{"formula": "SnO", "sg": "No. 64", "case": "started as Cmc21", "xc": "LDA", "remark": "doubtful: it includes the strain energy of another functional's geometry", "energy difference ΔE with respect to Cmce (form 1) [meV atom⁻¹]": 0.030}